First-principles data

Within DFT-r2SCAN, a rhombohedral Po(112̄0) slab (film 11.9 angstroms in thickness) (remark: doubtful) is found to have a work function of 4.54 eV.
a tetragonal VNi(110) slab (P4/mmm, no. 123) (film 8.8 angstroms in thickness) was studied in DFT-PBEsol, where its work function equals 4.40 eV.
Within DFT-r2SCAN, a monoclinic W₅Mo(100) slab (C2/m, no. 12) (film 18.9 angstroms in thickness) is found to have a work function of 4.18 eV.
a tetragonal YTi₂Al₄(100) slab (I4/mmm, no. 139) (film 3.4 angstroms in thickness) was studied in BLYP, where its work function equals 4.03 eV.
a trigonal TbAl₂Ge₂(112̄0) slab (P3̄m1, no. 164) (film 4.2 angstroms in thickness) was studied in DFT-r2SCAN, where its work function equals 3.89 eV.
Within N12, the (110) surface of Sc4Zr (I4/m) (15.2 Å film) is found to have a work function of 2.77 eV.
a tetragonal CePtSi(100) slab (I4₁md, no. 109) (film 6.1 angstroms in thickness) was studied in DFT-r2SCAN, where its work function equals 3.63 eV.
a tetragonal Ru₄FeGa₅(110) slab (P4/mmm, no. 123) (film 4.2 angstroms in thickness) was studied in HSEsol (remark: doubtful), where its work function equals 4.79 eV.
a trigonal Ir₂Rh₇(112̄0) slab (P3̄1m, no. 162) (film 9.3 angstroms in thickness) was studied in DFT (LDA), where its work function equals 5.02 eV.
Within TM, a cubic Fe₃Sn(111) slab (Pm3̄m, no. 221) (film 4.3 angstroms in thickness) is found to have a work function of 4.52 eV.
Within LAK, a monoclinic Ba₂PtPd(010) slab (P2₁/m, no. 11) (film 4.6 angstroms in thickness) is found to have a work function of 2.03 eV.
a tetragonal HfTa₅Mo₄(101) slab (P4/mmm, no. 123) (film 6.3 angstroms in thickness) was studied in DFT-r2SCAN, where its work function equals 3.82 eV.